DFT (r2SCAN) gives CaMgSi in P-62m an average Ca Bader charge of 1.34 e, an average Mg Bader charge of 1.45 e and an average Si Bader charge of -2.79 e.
DFT (r2SCAN) predicts that Hf4FeCo3 in I4/mmm has an average Hf Bader charge of 1.35 e, an average Fe Bader charge of -1.36 e and an average Co Bader charge of -1.35 e.
DFT (r2SCAN) gives BaRhSn2Ge in I4mm an average Ba Bader charge of 1.23 e, an average Rh Bader charge of -0.97 e, an average Sn Bader charge of 0.09 e and an average Ge Bader charge of -0.45 e.
r2SCAN+U predicts that Li2YUF8 in I-4 has an average Li Bader charge of 0.92 e, an average Y Bader charge of 2.41 e, an average U Bader charge of 2.40 e and an average F Bader charge of -0.83 e.
DFT (r2SCAN) predicts that Zr4AuC3 in P6_3/mmc has an average Zr Bader charge of 1.88 e, an average Au Bader charge of -1.30 e and an average C Bader charge of -2.08 e.
DFT (r2SCAN) gives CaYPt4In2 in P-6m2 an average Ca Bader charge of 1.41 e, an average Y Bader charge of 1.84 e, an average Pt Bader charge of -1.14 e and an average In Bader charge of 0.65 e.
DFT (r2SCAN) gives Ca4Ga2Si5 in P2/m an average Ca Bader charge of 1.37 e, an average Ga Bader charge of -0.57 e and an average Si Bader charge of -0.87 e.
DFT (r2SCAN) predicts that Li3Ca2RuO6 in C2/m has an average Li Bader charge of 0.90 e, an average Ca Bader charge of 1.54 e, an average Ru Bader charge of 2.03 e and an average O Bader charge of -1.30 e.
DFT (r2SCAN) predicts that kyanite (Al2SiO5) in P-1 has an average Al Bader charge of 2.60 e, an average Si Bader charge of 3.33 e and an average O Bader charge of -1.71 e.
DFT (r2SCAN) gives Li2CaGeO4 (lithium calcium germanate) in I-42m an average Li Bader charge of 0.89 e, an average Ca Bader charge of 1.60 e, an average Ge Bader charge of 2.40 e and an average O Bader charge of -1.45 e.
r2SCAN+rVV10 gives RbSn3Cl7 in C2/m an average Rb Bader charge of 0.88 e, an average Sn Bader charge of 1.35 e and an average Cl Bader charge of -0.70 e.
DFT (r2SCAN) predicts that La2NbO5 in Pnma has an average La Bader charge of 2.15 e, an average Nb Bader charge of 2.38 e and an average O Bader charge of -1.34 e.
r2SCAN+U predicts that Li5Mn3Fe2O10 in P-1 has an average Li Bader charge of 0.90 e, an average Mn Bader charge of 1.79 e, an average Fe Bader charge of 1.86 e and an average O Bader charge of -1.36 e.
DFT (r2SCAN) predicts that ZrTi4Ga2 in Cmmm has an average Zr Bader charge of 1.36 e, an average Ti Bader charge of 0.40 e and an average Ga Bader charge of -1.48 e.
DFT (r2SCAN) gives MgHfZn4 in P6/mmm an average Mg Bader charge of 1.56 e, an average Hf Bader charge of 1.32 e and an average Zn Bader charge of -0.72 e.
DFT (r2SCAN) gives Ti5V8 in R-3m an average Ti Bader charge of 0.78 e and an average V Bader charge of -0.49 e.